Computed values

r²SCAN gives Cu₂NiIr (space group Cm) an electronic DOS in a window of about ±0.2 eV centered on the Fermi energy of 1.010 states/eV per atom and a mean magnitude of the group velocity on the Fermi surface of 2.508 10⁵ m/s.
PBEsol predicts that β-Ti has an electronic DOS in a window of about ±0.2 eV centered on the Fermi energy of 2.164 states/eV per atom and a mean magnitude of the group velocity on the Fermi surface of 3.105 10⁵ m/s.
r²SCAN predicts that AuInSe2 (space group P3m1) has an electronic DOS in a window of about ±0.2 eV centered on the Fermi energy of 0.163 states/eV per atom and a mean magnitude of the group velocity on the Fermi surface of 3.490 10⁵ m/s.
r2SCAN+rVV10 gives FeMn (space group P4/mmm) (remark: doubtful) an electronic DOS in a window of about ±0.2 eV centered on the Fermi energy of 1.370 states/eV per atom and a mean magnitude of the group velocity on the Fermi surface of 3.329 10⁵ m/s.